Formula, Space group, Theory, net magnetic moment μ [μB per atom]
ZrTi2Nb2, #13, DFT-r2SCAN, 0.00
Sc3VPt12, #123, DFT-r2SCAN, 0.00